{"formula": "NaTl(SO4)2", "sg": "C2/m, No. 12", "xc": "HSE", "computed lowest direct bandgap [eV]": 3.84}